DFT results

According to r²SCAN+rVV10, KH2AsO4 (space group I4cm) has a crystal density of 2.78 g/cm3, an E_compound − E_competing phases of 46 meV/atom and an energy of cohesion of 3.97 eV atom⁻¹. When KH2AsO4 (I-42d) is measured, the density is 2.867 g/cm³ (specific gravity).
According to r²SCAN, MoCu3Ba4O12 (space group C2/m, no. 12) has a site magnetic moment (max.) of 0.94 μB, a saturation magnetic polarisation J_s of 0.00 T and a ferromagnetic stabilization energy relative to the lowest competing magnetic order of -18 meV per magnetic atom.